Compound & Case & Theory & Remark & Result \\
\hline
Mg$_{2}$Si (111)/AgGaS$_{2}$ (110) stack & - & r2SCAN+rVV10 & - & work per unit area to separate the interface into two free surfaces 1.00 J/m2; minimum atom–atom distance between film and substrate 2.39 Å; interface dipole potential -1.87 eV \\
Cd (0001)/polar orthorhombic hafnia-type HfO$_{2}$ (110) & - & r2SCAN+rVV10 & this method failed a lab check: a work of adhesion's change between two substrates & reversible work per unit area to separate the interface into two free surfaces 0.84 J/m2; work of adhesion (capped at twice the metal surface energy) 0.84 J/m2; contact angle θ 34 deg \\
MgF$_{2}$ (100)/Ti (10$\bar{1}$0) stack & - & r2SCAN+rVV10 & this method missed its lab check & film's static dielectric constant along the surface normal 5.37 \\
P4/nmm BiOF(001) on P4/nmm CaHCl(001) & - & r2SCAN+rVV10 with HSE06 band edges & - & E$_{v}$(film) - E$_{v}$(substrate) -1.41 eV \\
LaBi (100)/Rb$_{2}$TeCl$_{6}$ (100) stack & - & r2SCAN+rVV10 & - & minimum atom–atom distance between film and substrate 2.75 Å; interface dipole potential 0.49 eV \\
ScAs/3C-SiC (001) & - & r2SCAN & - & interfacial energy per unit area (γ$_{int}$) 2.47 J/m2 \\
NbB/Ge (111) & - & r2SCAN with HSE06 band edges & this method failed its lab check & electron Schottky barrier 0.63 eV; hole Schottky barrier 0.03 eV \\
Si-on-Si$_{0.75}$Ge$_{0.25}$(001) heterojunction with Al incorporated on an interfacial Ge or Si lattice site & 1.66 x 10^14 cm^-2 & r2SCAN & the alloy is an ordered stand-in & E$_{seg}$ (relative to bulk Si$_{0.75}$Ge$_{0.25}$) 0.00 eV; interfacial segregation energy (Si bulk reference) -0.17 eV; dopant energy in bulk Si relative to bulk Si$_{0.75}$Ge$_{0.25}$ 0.17 eV \\
CuBr (110) on an AlInP$_{2}$ (100) [zincblende (110)] substrate & - & r2SCAN+rVV10 & not checked against measurements & E$_{v}$(film) - E$_{v}$(substrate) 0.47 eV; E$_{c}$(film) - E$_{c}$(substrate) -0.47 eV \\
NbTe$_{4}$ (100)/NbSi$_{2}$ (10$\bar{1}$0) stack & - & r2SCAN+rVV10 & - & work per unit area to separate the interface into two free surfaces 1.42 J/m2; minimum atom–atom distance between film and substrate 2.55 Å; ΔΦ (film relative to the substrate) 1.18 eV \\
YPO$_{4}$ (100)/Ge$_{4}$As$_{2}$Te$_{7}$ (0001) stack & - & r2SCAN+rVV10 & - & work per unit area to separate the interface into two free surfaces 0.34 J/m2; minimum atom–atom distance between film and substrate 3.12 Å; interface dipole potential 0.07 eV \\
largely disordered La/a-HfO$_{2}$ gate stack & - & r2SCAN & a learned potential made the glass & vacuum WF of the gate electrode with the dielectric removed 2.757 eV; unrelaxed interfacial separation energy per unit area 3.425 J/m2 \\
Pd (110)/SiGe (110) stack & - & r2SCAN+rVV10 & - & minimum atom–atom distance between film and substrate 2.31 Å; interface dipole potential -0.11 eV \\
ZrZn2 on 4H-SiC(0001) & - & r2SCAN & - & interfacial energy per unit area (γ$_{int}$) 1.26 J/m2 \\
Ni (111)/CaCO$_{3}$ (10$\bar{1}$4) & - & r2SCAN+rVV10 with HSE06 band edges & - & electron Schottky barrier 3.90 eV \\
amorphous Ga0.7La0.3O1.5 on monolayer WS2 & - & dielectric-dependent PBE0 & a learned potential made the glass; this method failed its lab check & computed band gap of the dielectric 5.065 eV \\